Computed values

With PET-MAD-S 1.6 (machine-learned potential), we obtain for MgCdTeS (space group Cm) an energy of mixing from MgCdS2 and MgCdTe2 in the Cm structure of 15.85 meV/atom.